DFT results

r2SCAN molecular dynamics run on hydrogen-terminated silicon (100) in the 2×1 reconstruction (one H at each end of every dimer), one impact of a neutral 25 eV Ar atom, normal incidence aimed 0.35 Å from H and 0.28 Å from Si, the first 1.4 Å above the top and the second at the top, slab at 0 K (remark: one trajectory, not a mean) finished: total kinetic energy of the atoms remaining at the end of the 544 fs trajectory = 3.79 eV, end-of-run PE gain (after 544 fs) = 12.32 eV, cumulative energy removed by heat-bath damping at the end of the run (t = 544 fs) = 7.98 eV